DFT results

We ran band alignment (HSE06, as a correction to r2SCAN+rVV10) on the (0001) face of cadmium bromide (space group R-3m) and found that its limiting barrier from silicon by HSE06 is 0.42 eV, its barrier for electrons from silicon by HSE06 is 0.42 eV and its barrier for holes from silicon by HSE06 is 2.51 eV.